First-principles data

When an N vacancy with added 2 H near the interface of Al2O3 on GaN(0001) (1.5 Å into the GaN from interface 1, the Ga face, (0001), of GaN against Al2O3) is calculated with HSE06 hybrid DFT (remark: one site in one model), the M_tot (spin) for charge state -1 is 0.00 μ_B.
When oxygen interstitial close to the amorphous HfO2/amorphous Al2O3 interface (a-HfO2, 3.2 Å from interface 2, neighbours 1 Al + 1 Hf + 1 O at q = +2, 1 Al + 2 Hf at q = -2) is calculated with HSE06 hybrid DFT (remark: one site in one model), the M_tot (spin) for charge state -1 is 1 μ_B, the shortest interatomic distance from the O atom to a bonded neighbour, Hf, charge state -1 is 2.118 Å, the q_IAO(O), charge state -1 is -0.47 e and the max. Hirshfeld spin per atom (O, q = -1) is 0.75 μ_B.
We ran HSE06 hybrid DFT on Si on C's site near the interface of nitrided SiO2 on the polar faces of 4H-SiC (0.7 Å into the 4H-SiC from interface 1, the Si face, (0001), of 4H-SiC against nitrided SiO2, at a site bonded to 4 Si) (remark: one site in one model; its rebonding leaves an atom further out short of a bond) and found that its M_tot (spin) for charge state +3 is 1 μ_B, its shortest interatomic distance from the Si atom to a bonded neighbour, N, charge state +3 is 1.734 Å, its q_IAO(Si), charge state +3 is 0.88 e and its max. Hirshfeld spin per atom (Si, q = +3) is 0.26 μ_B.
We ran HSE06 hybrid DFT on a silicon vacancy near the interface between SiO2 and Si0.75Ge0.25(110) strained to the Si lattice (z = 0.8 Å into Si0.75Ge0.25, with z = 0 at interface 1, site surrounded by 1 O and 3 Si nearest neighbours) (remark: one site in one model) and found that its M_tot (spin) for charge state -2 is 0.00 μ_B and its shortest distance between neighboring atoms across the vacancy, O-Si, charge state -2 is 1.64 Å.
When oxygen interstitial close to the amorphous HfO2/amorphous In2O3 interface (in a-HfO2 0.0 Å from interface 1, nearest neighbours 1 Hf + 2 O when q = +2, 2 Hf + 1 In when q = -2) is calculated with HSE06 hybrid DFT (remark: one site in one model), the M_tot (spin) for charge state +2 is 0.00 μ_B, the distance from the O atom to its nearest bonded neighbour, O, charge state +2 is 1.389 Å and the q_IAO(O), charge state +2 is 0.01 e.
When interstitial O near the interface of amorphous Al2O3 on amorphous In3GaZn2O8 (2.7 Å into the amorphous In3GaZn2O8 from interface 1, bonded to 1 In + 1 O + 1 Zn at charge +1, bonded to 2 Ga + 1 In at charge -2) is calculated with HSE06 hybrid DFT (remark: one site in one model; the defect moves or rebonds away from this site), the M_tot (spin) for charge state 0 is 0.00 μ_B, the shortest interatomic distance from the O atom to a bonded neighbour, Ga, charge state 0 is 1.862 Å and the q_IAO(O), charge state 0 is -0.95 e.
We ran HSE06 hybrid DFT on a near-interface oxygen interstitial in Al2O3/4H-SiC(0001) (5.0 Å from interface 2 into the 4H-SiC, C-face (000-1) 4H-SiC in contact with Al2O3, 1×C + 2×Si bonds for Q = +2, 3×Si bonds for Q = -2) (remark: one site in one model) and found that its M_tot (spin) for charge state +1 is 1 μ_B, its shortest interatomic distance from the O atom to a bonded neighbour, C, charge state +1 is 1.379 Å, its q_IAO(O), charge state +1 is -0.55 e and its max. Hirshfeld spin per atom (C, q = +1) is 0.52 μ_B.
When an O vacancy with added 2 H near the interface of SiO2 on the polar faces of GaN (1.4 Å into the amorphous SiO2 from interface 2, the N face, (000-1), of GaN against SiO2) is calculated with HSE06 hybrid DFT (remark: one site in one model), the M_tot (spin) for charge state +1 is 1 μ_B and the max. Hirshfeld spin per atom (Ga, q = +1) is 0.55 μ_B.
We ran HSE06 hybrid DFT on the oxygen vacancy with an added hydrogen atom near the interface of monoclinic HfO2(001) deposited on amorphous SiO2 (2.0 Å deep in a-SiO2, measured from interface 1) (remark: one site in one model; the passivant doesn't stay bonded at the defect) and found that its M_tot (spin) for charge state +2 is 1 μ_B, its shortest interatomic distance from the H atom to a bonded neighbour, O, charge state +2 is 0.967 Å, its q_IAO(H), charge state +2 is 0.46 e and its max. Hirshfeld spin per atom (Si, q = +2) is 0.65 μ_B.
We ran HSE06 hybrid DFT on an O vacancy with added H and OH near the interface of SiO2 on Si(001) (model 3) (1.8 Å deep in a-SiO2, measured from interface 1) (remark: one site in one model; its depth differs with its charge) and found that its M_tot (spin) for charge state 0 is 0.00 μ_B.
When interstitial O near the interface of amorphous ZrO2 on amorphous Al2O3 (0.2 Å into the amorphous Al2O3 from interface 2, bonded to 1 Al + 1 O + 2 Zr at charge 0, bonded to 1 Al + 2 Zr at charge -2) is calculated with HSE06 hybrid DFT (remark: one site in one model), the M_tot (spin) for charge state -1 is 1 μ_B, the shortest interatomic distance from the O atom to a bonded neighbour, Al, charge state -1 is 2.010 Å, the q_IAO(O), charge state -1 is -0.58 e and the max. Hirshfeld spin per atom (O, q = -1) is 0.54 μ_B.
When a Ga vacancy near the interface of Al2O3 on In0.5Ga0.5As(110) (9.1 Å into the In0.5Ga0.5As from interface 2, the lower (110) face of In0.5Ga0.5As against Al2O3, at a site bonded to 4 As) is calculated with HSE06 hybrid DFT (remark: one site in one model; the defect moves or rebonds away from this site), the M_tot (spin) for charge state +3 is 0.00 μ_B and the shortest As···As separation across the vacancy, charge state +3 is 2.46 Å.
When an O vacancy near the interface of HfO2/SiO2 on Si(001) (model 2) (4.6 Å into amorphous HfO2 from interface 3 (the second SiO2/HfO2 interface), site bonded to 3 Hf) is calculated with HSE06 hybrid DFT (remark: one site in one model), the M_tot (spin) for charge state 0 is 0.00 μ_B and the shortest Hf···Hf separation across the vacancy, charge state 0 is 3.40 Å.
When an As vacancy with added H near the interface of Al2O3 on In-terminated InAs(001) (2.0 Å into the InAs from interface 1, the upper cation-terminated (001) face of InAs against Al2O3) is calculated with HSE06 hybrid DFT (remark: one site in one model; its depth differs with its charge), the M_tot (spin) for charge state +1 is 1 μ_B, the shortest interatomic distance from the H atom to a bonded neighbour, In, charge state +1 is 2.001 Å, the q_IAO(H), charge state +1 is -0.17 e and the max. Hirshfeld spin per atom (In, q = +1) is 0.45 μ_B.
When an S vacancy with added NH near the interface of amorphous HfO2 on single-layer MoS2 (1.5 Å from interface 1, on the MoS2 monolayer side) is calculated with HSE06+D3(BJ) (remark: one site in one model; the passivant doesn't stay bonded at the defect), the M_tot (spin) for charge state 0 is 0.00 μ_B.
We ran HSE06 hybrid DFT on a near-interface V_Ga at HfO2/GaN(0001) (d = 3.5 Å from interface 1 into GaN, (0001) Ga-face of GaN abutting HfO2, NN: 4 N) (remark: one site in one model; the defect moves or rebonds away from this site) and found that its M_tot (spin) for charge state +4 is 1 μ_B, its shortest N···N separation across the vacancy, charge state +4 is 1.22 Å and its max. Hirshfeld spin per atom (N, q = +4) is 0.34 μ_B.